Simulation summary

- Hg3Zn5Se8 (space group Pm, #6), (001) plane strained biaxially by +2%, remaining dimensions unchanged: GGA-PBE E(ε) − E(0) 6.780 meV atom⁻¹, mean in-plane stress σ∥ (positive = tensile) 2.093 GPa
- cubic BaTiO3, uniaxial strain ε = +1.5% along [001]: PET-MAD-S 1.6 (machine-learned potential) E(ε) − E(0) 2.119 meV atom⁻¹, stress along the uniaxial loading direction (positive for tension) 3.503 GPa